Calculated properties

1. CdGa4Bi4S (Cm, monoclinic), neutral Bi-site vacancy (site 3 of 4), pure-element reservoirs, 30-atom supercell: LDA (remark: doubtful: it includes the strain energy of another functional's geometry) defect formation enthalpy ΔHf 1.88 eV